Calculated properties

## reaction AlH(N(CH3)2)2* → AlH(N(CH3)2)* + N(CH3)2* on Al-terminated θ-CuAl2(001)
optB88-vdW//rev-vdW-DF2 results
remark: this method puts whole depositions too far uphill
reaction energy with each species adsorbed separately: 0.25 eV

## gas-phase reaction Al(CH3CH(CH3)O)(CH3)2 + SiH(OSiH3)3 → Al(Si(OSiH3)3)(CH3)2 + CH3CH(CH3)OH, second reactant: a molecular model of a hydride; surface modeled: silica
ωB97M-V//ωB97X-D3(BJ) results
remark: not checked against measurements; another of the model's groups binds in the highest saddle, which may lie too low
TS enthalpy at 298 K relative to separated reactants (singlet pathway, step 2 of 2): 106.3 kJ/mol

## cubic Cu (space group Fm-3m), Mo substituting for Cu at an extrinsic stacking fault (ESF) on (111)
r2SCAN results
remark: this method missed its lab check
Δγ per 1% of sites (dilute random solution estimate): 3.9 mJ/m²

## perovskite-structured LaAlO3, (111)-oriented film under +2% biaxial strain, space group R-3c
HSE06 on r2SCAN+rVV10 geometries results
remark: not checked against measurements
theoretical bandgap: 5.40 eV

## Al replacing Ga, plus added F, near the interface of an amorphous Al2O3 layer on amorphous InGaZnO4, at a depth of 0.4 Å in amorphous InGaZnO4 from interface 1
HSE06 results
remark: one site in one model; includes a wider rearrangement of the stack; this method missed its lab check
thermodynamic charge-state transition energy (+1/-1) measured from the valence band top of amorphous InGaZnO4: 1.46 eV

## amorphous Al2O3 with 7.2 OH per nm², reaction O-H* + HfCl4 → O-HfCl3* + HCl at a full inhibitor layer of aniline (bound by aniline + OH* → C6H6N* + H2O; 4.5 per nm²), less one molecule per cell,, 1.11 nm² cell, gas at 10 Pa
transition-state theory on ωB97M-V//r2SCAN+rVV10 results
remark: not checked against measurements; a higher saddle may lie on the way; from a constrained structure, not a true saddle; one patch of a glass that a learned potential made; the slab has a lower form; with estimated vibrations
log10 of the site-normalized net reaction rate in s⁻¹ at 150 °C, with competing channels neglected: 0.4
log10 of the site-normalized net reaction rate in s⁻¹ at 250 °C, with competing channels neglected: 2.8
log10 of the site-normalized net reaction rate in s⁻¹ at 350 °C, with competing channels neglected: 3.9

## C in place of one Si atom 5.1 Å below the Si-terminated PtSi(011) surface, axes b < a < c, C relaxes off the site
rev-vdW-DF2 results
remark: this method missed its lab check on pure metals
substitutional incorporation energy (C supplied by gaseous CH4 minus 2 H2, displaced Si going to crystalline Si): 4.95 eV

## orthorhombic ZrAl (space group Cmcm), Zr vacancy (V_Zr)
LAK + defect scattering theory results
remark: not checked against measurements
direction-averaged residual resistivity per atomic percent in the dilute limit: 44.7 μΩ cm per at.%

## three-coordinated Si bonded to one Ge, one O and one Si near the interface of HfO2/SiO2 on Si0.75Ge0.25(001) biaxially strained to Si, 0.6 Å into the Si0.75Ge0.25 from interface 1, the upper (001) face of Si0.75Ge0.25 against SiO2, total charge 0, reaction: Si-H → bare Si + H in a nearby bond
RPBE results
remark: one path at one site in one model; the same calculation in HSE06 missed its lab check
forward activation energy: 2.94 eV
activation energy of the reverse reaction: 0.77 eV
ΔE = E_final − E_initial: 2.18 eV

## Ca/Si co-substituted wurtzite AlN with cation-site fractions of 8.33% Ca and 8.33% Si, (0001) epitaxial film, -2% biaxial strain, alloy modeled by one Al40Ca4Si4N48 SQS
PBEsol results
remark: the same calculation in r2SCAN+rVV10 missed its lab check
high-frequency relative permittivity ε∞ perpendicular to c: 4.69
high-frequency dielectric constant parallel to the c axis: 4.95

## an O vacancy near the interface of amorphous HfO2 on amorphous InGaZn4O7, 0.6 Å into the amorphous InGaZn4O7 from interface 1, total charge 0, reaction: the O vacancy + H2 → 2 H on its cations
r2SCAN + transition-state theory with a kT/h prefactor results
remark: one path at one site in one model; the H2 is bound to the site; the products have a lower arrangement; not checked against measurements
log10 kr (s⁻¹, ZPE-corrected, T = 125 °C): -3.6
log10 kr (s⁻¹, ZPE-corrected, T = 400 °C): 3.4

## sinoite (Si2N2O), F–vacancy defect pair (F_O–V_N), lowest formation energy configuration for each q
r2SCAN results
remark: the supercell may bias an open shell's anisotropy; not checked against measurements
lowest principal elastic dipole moment at charge -1 and EF = Ev (positive sign: defect expands the lattice): -14.8 eV
median eigenvalue of Pij for q = -1 and EF = Ev (positive = lattice expansion): -0.5 eV
largest principal elastic dipole component, q = -1, Fermi level referenced to and set at the VBM (positive sign for lattice dilation): 5.7 eV

## cubic Ir (space group Fm-3m), Mo diffusion by exchange with a vacancy, occupying the Ir lattice site, associated with a missing Ir atom
r2SCAN results
Bader charge on Mo at the saddle point: 1.23 e
μ(Mo) at the transition state: 0.59 μB
saddle-point relaxation volume: -1.1 Å3
nearest molybdenum-iridium distance at the transition state: 2.46 Å

## (001) facet of monoclinic HfO2 hydroxylated to 7.6 bridging OH sites per nm², band of the skeletal bend at OH bonded to two Hf (mixed with the antisymmetric Hf-O stretch of OH bonded to two Hf; bend of OH bonded to two Hf; one mode per cell) at the reacting site before the step O-H* + HfCl4 → O-HfCl3* + HCl, lateral cell size 1.1 nm²
rev-vdW-DF2 results
remark: not checked against measurements; less sure, as it couples to atoms that were held
IR intensity per cell with the field normal to the surface: 5.1 km/mol

## amorphous In-Ga-Zn oxide (In:Ga:Zn = 4:2:3), Zn atom (bonded to 4 O; 2.80 Å from the defect) at interstitial H (charge +1; as a hydroxyl; nearest metals Zn at 2.4 Å, Zn at 2.5 Å, Ga at 2.6 Å, In at 2.7 Å and In at 2.8 Å)
LAK on r2SCAN geometries results
remark: such values missed their lab check; a learned potential made the glass
⁶⁷Zn quadrupolar coupling constant C_Q: 13.7 MHz

## ZnF2 (110) with one ZnF2 unit added, reaction ZnCl* + F* + HCl(g) → ZnCl2* + HF(g) at the added Zn atom (originally bonded to 5 F), lateral cell area of 1.65 nm²
RPBE//r2SCAN+rVV10 results
remark: not checked against measurements
reaction energy of ligand uptake: -0.22 eV